| Compound | Symmetry | System | Method | Remark | Principal ¹⁰³Rh hyperfine value (smallest in size) [MHz] | Principal ¹⁰³Rh hyperfine value (middle in size) [MHz] | Principal ¹⁰³Rh hyperfine value (largest in size) [MHz] | Core-polarization part of the isotropic ¹⁰³Rh hyperfine coupling [MHz] |
|---|---|---|---|---|---|---|---|---|
| β-gallium(III) oxide | C2/m | Rh_{Ga}, charge +1, spin 1/2, on the Ga site with 6 O at a mean 2.00 Å, about Cs symmetry, nucleus: Rh with 6 O at 1.93 to 2.03 Å, part of the defect and with the most spin | HSE06 | transition-metal guests' couplings missed their lab check; the orbital term is left out, and may be large | 10.3 | 22.7 | 84.3 | 14.3 |